{"formula": "Cr at the (11-24)[1-100] symmetric tilt grain boundary in hcp Ru", "case": "substituting on the most compressed Ru site, one solute atom per 0.65 nm²", "xc": "DFT-r2SCAN", "remark": "this method missed its lab check", "segregation energy relative to a substitutional site in bulk Ru (negative = favorable segregation) [eV]": -0.10}
{"formula": "niobium at the coincidence interface joining Ru(0001) to β-Si3N4(0001)", "case": "substituting for Ru 0.9 Å from the interface plane, one solute atom per 1.58 nm², matched at 25:3 surface cells, rotated by 30°, Si3N4 strained by 2.6% and 2.6%", "xc": "DFT-r2SCAN", "remark": "not checked against measurements; an idealized interface, with no sites tried inside the Si3N4", "segregation energy relative to a substitutional site in bulk Ru (negative = favorable segregation) [eV]": -1.00}